ordered Mg0.5Zn0.5Se [P-4m2], Zn-site K, an ordered alloy by hybrid DFT (HSE06) → minimum K–Se interatomic distance in charge state +1 2.95 Å, Δr(K) from the lattice site, q = +1 1.69 Å, minimum K–Se interatomic distance in charge state 0 2.98 Å, Δr(K) from the lattice site, q = 0 0.44 Å, minimum K–Se interatomic distance in charge state -1 2.93 Å, Δr(K) from the lattice site, q = -1 0.06 Å
ordered Mg0.125Zn0.875Se [F-43m], Mg-site K, an ordered alloy by DD-RSH-CAM → minimum K–Se interatomic distance in charge state -1 2.84 Å, Δr(K) from the lattice site, q = -1 0.25 Å
antimonselite (Sb2Se3), K interstitial by hybrid DFT (HSE06) → minimum K–Se interatomic distance in charge state +1 3.01 Å